Computed values

| Compound | Symmetry | System | Functional | Remark | Formation energy E_f [eV] |
|---|---|---|---|---|---|
| TiMoS2Se2 | P3m1, No. 156 | neutral F in an interstitial position (F_{i}), 24-atom host supercell, chemical potentials taken from the elemental phases | rVV10 | doubtful: the cell, or its vacuum, may be too small for this result | -2.6 |
| Zr2WMoS8 | Pmm2, No. 25 | neutral S vacancy (V_{S}) (next to 1 W and 2 Zr), 24-atom host supercell, chemical potentials taken from the elemental phases | rVV10 | - | 2.4 |
| Y2I3 | C2/m, No. 12 | neutral I vacancy (V_{I}) (site 3 of 3), 30-atom supercell, I-rich conditions | r²SCAN+D3(BJ) | - | 3.7 |
| Ba2ScPd4Sn3 | P-4m2, No. 115 | neutral Sc-on-Sn antisite defect (Sc_{Sn}) (5-fold site), 30-atom host supercell, chemical potentials taken from the elemental phases | r2SCAN | - | 0.6 |
| PdAuO2 | P6_3/mmc, No. 194 | neutral Au-on-Pd antisite defect (Au_{Pd}), 32-atom host supercell, chemical potentials taken from the elemental phases | HSE06 | doubtful: it includes the strain energy of another functional's geometry | 1.4 |
| Ca2IrCuN | P4/mmm, No. 123 | neutral Ca vacancy (V_{Ca}), 30-atom host supercell, chemical potentials taken from the elemental phases | HSE06 | doubtful: it includes the strain energy of another functional's geometry | 2.8 |
| CaPt3P | C2/m | neutral Pt vacancy (9-fold site), 30-atom cell, from the pure elements | r²SCAN+SOC | doubtful: it includes the strain energy of another functional's geometry | 0.8 |
| Ni4AuGa3 | P4/mmm, No. 123 | neutral Au-on-Ni antisite defect (Au_{Ni}), 32-atom host supercell, chemical potentials taken from the elemental phases | r²SCAN+rVV10 | - | 1.1 |
| YPdAs | P4/nmm | neutral He interstitial, 24-atom cell, from the pure elements | HSE06 | doubtful: it includes the strain energy of another functional's geometry | 1.7 |
| SnSi5C2Ge4 | P3m1, No. 156 | neutral Ge vacancy (V_{Ge}) (site 3 of 4), 36-atom host supercell, chemical potentials taken from the elemental phases | r²SCAN+SOC | - | 2.4 |
| SnGeSi14 | Cm | neutral Cu interstitial, 48-atom cell, from the pure elements | HSE06 | doubtful: it includes the strain energy of another functional's geometry | 1.6 |
| LaPt2Zn4 | P42/mnm | neutral Ar interstitial, 28-atom cell, from the pure elements | PET-OMat-S (machine-learned potential) | - | 4.6 |